PBEsol+DMFT gives Cr2WPt [Ama2] a long-time d-shell moment in the paramagnet (maximum over sites) of 0.726 μB, a largest instantaneous d-electron local moment of 2.166 μB and a quasiparticle mass enhancement 1/Z of 1.596.

MS-B86bl predicts that Ba₂Al [C2/m] (remark: doubtful: it includes the strain energy of another functional's geometry) has a formation energy from the elements of -0.11 eV atom⁻¹.

HSE06 gives a (100)-oriented surface of MoNi₂Si₂ [P4/mbm] (16.8-Å-thick slab) a DOS near EF (about ±0.2 eV) of 0.263 states/eV per atom.

optB88-vdW predicts that a (100)-oriented surface of Y₂IrSi₂ [P4/mbm] (6.4-Å-thick slab) has a work function Φ of 3.20 eV.

TM predicts that the neutral v_As defect in Sb₃AsTe₃ [C2/m] (42-atom supercell, elemental reference states) (remark: doubtful: it includes the strain energy of another functional's geometry) has an E_form of 1.56 eV.

LDA gives Cu₂In₂SiGeSe₈ [C2] (remark: doubtful) a mh* (harmonic average over directions) of 0.527 m_e.

BEEF-vdW predicts that the neutral v_Se defect (next to 1 Ga and 3 Zn) in CuZn₂GaSe₄ [R3m] (32-atom host supercell) has a DOS near EF (about ±0.4 eV) of 0.202 states/eV per atom.

HSE06 gives the neutral v_Ti defect in PbAl₂TiO₆ [C2/c] (40-atom supercell, elemental reference states) an E_form of 12.68 eV.